DFT results

Formula, Case, Functional, Remark, NQCC C_Q for ¹⁷O [MHz], Quadrupole asymmetry parameter η
amorphous In-Ga-Zn oxide (In:Ga:Zn = 3:1:1), "O atom (bonded to 1 In, 1 Ga and 2 Zn at 1.88 to 2.22 Å), defect-free, quenched sample 6", r²SCAN, such values missed their lab check; a learned potential made the glass, 2.95, 0.28